We ran MACE-MPA-0 (machine-learned potential) on BaIrO4Sr (space group #107) (-1.5% strain applied along the [100] axis) and found that its energy relative to the unstrained structure is 1.358 meV/atom and its uniaxial stress (+ tensile, − compressive) is -1.981 GPa.
When ordered Zr0.5Ti4.5Ge3 (space group #38) (P = 3 GPa) is calculated with LDA, the average DOS within approximately ±0.4 eV of the Fermi level is 0.736 states/eV per atom.
When ordered MnS0.5Te0.5 (space group #166) (-1.2% strain applied along the [0001] axis) is calculated with PET-OMat-S (machine-learned potential), the energy relative to the unstrained structure is 0.971 meV/atom and the uniaxial stress (+ tensile, − compressive) is -1.253 GPa.
We ran PBE+D3(BJ) on CuInI4 (space group P-3m1) and found that its a-axis length is 4.084 angstrom, its length of lattice vector c is 26.08 angstrom, its mass per unit volume is 6.045 g/cc and its mean nearest-neighbor separation is 2.931 angstrom.
We ran PBEsol on CoNiO2 (space group #166) and found that its average DOS within approximately ±0.2 eV of the Fermi level is 0.611 states/eV per atom, its average Fermi velocity is 1.447 10⁵ m/s, its spin polarization ratio near the Fermi energy is -98.59 % and its largest single-site spin moment (m_max) is 2.286 μB.
We ran r2SCAN+D3(BJ) on ordered WS0.5SeTe0.5 (space group #156) (ordered P3m1 structure with 5% unlike-atom pairs) and found that its mass per unit volume is 9.063 g/cc, its mean nearest-neighbor separation is 2.526 angstrom, its a-axis length is 3.320 angstrom and its length of lattice vector c is 26.31 angstrom.
When In3GaN4 (space group P63mc) is calculated with PBEsol, the volume is 14 Å3/atom.
When HgCd2Zn2S5 (space group R3m) is calculated with PBEsol, the volume is 23 Å3/atom.